Computed values

When the (10-10) surface of RhNi3 [P63/mmc] (8.8 Å film) is calculated with PBEsol, the density of states within about 0.2 eV of the Fermi energy is 1.754 states/eV per atom, the near-E_F spin polarization is -62.00 % and the maximum spin magnetic moment on a single atom is 0.861 μ_B. When a vanadium substitutional on Ti in ordered Hf0.5Ti0.5Se2 [P2/m] (1 out of 4) is calculated with rVV10, the density of states within about 0.4 eV of the Fermi energy is 0.334 states/eV per atom, the near-E_F spin polarization is 42.05 %, the net μ_spin per cell is 1.374 μ_B and the maximum spin magnetic moment on a single atom is 1.368 μ_B. When the (11-20) surface of HfPdNiAl [P63mc] (film thickness 10.4 Å) is calculated with r2SCAN+rVV10, the surface energy is 2.32 J m⁻². We ran r2SCAN+D3(BJ) on an As_Se center (site 4 of 5) in ordered Hf0.5Zr0.5S0.75Se1.25 [P1] (1 out of 10) and found that its unit-cell edge length a is 3.703 Å, its lattice parameter b is 6.436 Å, its unit cell dimension c is 12.67 Å, its mean distance between the dopant and its 3 nearest neighbours is 2.664 Å and its change in average atomic volume is -1.071 %. We ran PBEsol on ordered In0.6Ga0.4As0.8Sb0.2 [Cm] and found that its Voigt–Reuss–Hill shear modulus is 29.80 GPa, its E_VRH is 76.08 GPa, its ν_H is 0.277, its Vickers hardness (empirical model) is 4.499 GPa, its polycrystalline longitudinal sound velocity is 4.165 km s⁻¹ and its isotropic aggregate V_S is 2.315 km s⁻¹. We ran HSE06 on the (1 0 0) surface of ZrPd2Cu [I4/mmm] (film thickness 5.9 Å) (remark: doubtful: it includes the strain energy of another functional's geometry) and found that its surface energy is 1.99 J m⁻². When a (11-20) film of Ir2CoAl (about 8 Å thick) is calculated with PBEsol, the density of states within about 0.2 eV of the Fermi energy is 1.164 states/eV per atom, the near-E_F spin polarization is -18.53 % and the maximum spin magnetic moment on a single atom is 1.425 μ_B. When a Mg_La⁰ center (site 5 of 5) in MgLa14Bi [P4/mmm] (32-site supercell) is calculated with PBEsol, the density of states within about 0.4 eV of the Fermi energy is 1.348 states/eV per atom. We ran HSE06 on a Tl_Al center in Zr3In2Al [P4/mmm] (1 out of 4) and found that its density of states within about 0.4 eV of the Fermi energy is 0.487 states/eV per atom. We ran r²SCAN on a C_O center (3-fold site) in PdAgO3 [Cmmm] (1 out of 18) and found that its density of states within about 0.4 eV of the Fermi energy is 0.336 states/eV per atom. We ran HSE06 on the (11-20) surface of YSc2S3 [P-3m1] (7.4 Å film) and found that its density of states within about 0.2 eV of the Fermi energy is 0.377 states/eV per atom. When VWGeSi3 [P4mm] is calculated with MACE-MPA-0 (machine-learned potential), the elastic stiffness coefficient c44 is 137.1 GPa, the ν_H is 0.227, the polycrystalline longitudinal sound velocity is 7.046 km s⁻¹, the isotropic aggregate V_S is 4.190 km s⁻¹ and the θ_D from the mean sound velocity is 579.2 K. We ran r²SCAN on CdHgMgO3 [Cc] and found that its V/N is 15.1 A^3/atom. When Ni substituting for Pt in Pt6Ga8Ge [R-3] (1 in 12) is calculated with r²SCAN, the density of states within about 0.4 eV of the Fermi energy is 0.216 states/eV per atom. When Si substituting for C in Hf3AlCN [P-3m1] (1 in 8) is calculated with MACE-MPA-0 (machine-learned potential), the substitutional energy is 3.48 eV. We ran RS-DDH on a Bi_Ag center (site 2 of 2) in Ag3PSe4 [Pmn21] (1 out of 12) and found that its theoretical largest E_g near the Fermi energy is 1.374 eV and its theoretical gap between the highest occupied and lowest unoccupied levels is 1.374 eV. When a Pd_Pt⁰ center in RhPt3Pd3 [R-3] (28-atom supercell, referenced to the pure elements) is calculated with vdW-DF3-opt2 (remark: doubtful: it includes the strain energy of another functional's geometry), the formation energy E_f is 0.06 eV. We ran HSEsol+SOC on the (1 0 0) surface of MgHfZn [P4/nmm] (film thickness 8.0 Å) and found that its density of states within about 0.2 eV of the Fermi energy is 0.463 states/eV per atom. We ran PBEsol on a neutral Ir vacancy in Ru4IrNiAl4 [P4mm] (40-atom cell, from the pure elements) and found that its formation energy E_f is 1.43 eV. We ran r²SCAN on a neutral Si vacancy in A15 W3Si [Pm-3n] (32-atom cell, Si-rich) and found that its formation energy E_f is 2.90 eV. We ran r²SCAN on a Na_Sr center in Sr2SnO4 [Cmce] (1 out of 8) and found that its substitutional energy is 4.93 eV. We ran PET-OMAD-S (machine-learned potential) on a Sb_Sn center (site 3 of 3) in ordered Sn0.375Ge0.625 [Cm] (1 out of 12) and found that its substitutional energy is 0.31 eV. When a neutral Al-on-Ag antisite (next to 4 Ag and 6 Al) in YAg5Al7 [C2] (26-atom cell) is calculated with LDA, the density of states within about 0.4 eV of the Fermi energy is 0.280 states/eV per atom. We ran DD-RSH-CAM+SOC on a V_O⁰ center in KGeO6I [P312] (27-site supercell) and found that its theoretical largest E_g near the Fermi energy is 5.926 eV and its theoretical gap between the highest occupied and lowest unoccupied levels is 5.926 eV. We ran mBEEF on an As_O center in rocksalt CdO (As doping level: 12.5%) and found that its density of states within about 0.4 eV of the Fermi energy is 0.280 states/eV per atom. When a Rh_Ga⁰ center in Mg3RhPd2Ga3 [P-62m] (27-atom supercell, referenced to the pure elements) is calculated with PBEsol, the formation energy E_f is 1.07 eV. When a Ga_Ge center (site 1 of 2) in Hf3Ge3N8 [C2] (1 out of 6) is calculated with r²SCAN, the net μ_spin per cell is 1 μ_B and the maximum spin magnetic moment on a single atom is 0.205 μ_B. When the (0 1 0) surface of ordered Sc0.2In0.8N [Cm] (film thickness 5.3 Å) is calculated with optB88-vdW, the theoretical direct gap E_g,dir is 0.552 eV. When Se substituting for Te in Mg3HgTe4 [P-43m] (1 in 16) is calculated with HSE06, the theoretical largest E_g near the Fermi energy is 1.993 eV and the theoretical gap between the highest occupied and lowest unoccupied levels is 1.993 eV. We ran EAM (force field) on Ti4CuAg11 [Pm-3m] (remark: doubtful: the cell and its end members may not have kept one structure) and found that its energy relative to the composition-weighted average of TiCu3 and TiAg3 in their Fm-3m forms is 12.64 meV atom⁻¹. When CoPtNi3 [R3m] is calculated with r²SCAN, the density of states within about 0.2 eV of the Fermi energy is 1.129 states/eV per atom, the near-E_F spin polarization is -74.63 % and the maximum spin magnetic moment on a single atom is 1.953 μ_B. We ran r²SCAN on the (1 0 0) surface of BaPt4Si4 [I4/m] (film thickness 4.2 Å) and found that its avg. NN distance r_NN is 2.462 Å, its slab thickness between the outermost nuclei is 2.928 Å and its minimum distance between any two atoms is 2.339 Å.